First-principles data

| Compound | Space group | System | Theory | Remark | Result |
|---|---|---|---|---|---|
| Sn3SiO8 | Immm | +2.25% biaxial strain in the (001) plane | DFT-PBE | - | mh* (harmonic average over directions) 1.397 m₀; energy difference ΔE with respect to the unstrained lattice 15.93 meV atom⁻¹; ⟨σ∥⟩ (tension positive) 9.227 GPa |
| orthorhombic Hf2CaO5 | Cmcm, #63 | - | DFT (LDA) | doubtful | mh* (harmonic average over directions) 1.470 m₀ |
| orthorhombic Sn2PbSrO6 | Amm2, #38 | +3% axial strain in the [010] direction | DFT-PBE | doubtful | mh* (harmonic average over directions) 1.855 m₀ |
| orthorhombic CdGeO2 | Pnma, #62 | - | DFT (LDA) | - | mh* (harmonic average over directions) 1.143 m₀ |
| Sr3SiSe | P3m1 | - | GLLB-SC | - | mh* (harmonic average over directions) 0.763 m₀ |
| rhombohedral AlGaIn2O6 | R3, #146 | -1% axial strain in the [0001] direction | optB88-vdW | - | mh* (harmonic average over directions) 1.742 m₀ |
| B1 barium selenide | - | +1.2% axial strain in the [111] direction | DFT-PBEsol | - | mh* (harmonic average over directions) 0.458 m₀; energy difference ΔE with respect to the unstrained lattice 0.656 meV atom⁻¹; uniaxial stress (+ tensile, − compressive) 0.506 GPa |
| monoclinic Ga2InScO6 | Cm, #8 | biaxial ε∥ = +1%, (001) plane | DFT-PBE | doubtful | mh* (harmonic average over directions) 5.138 m₀ |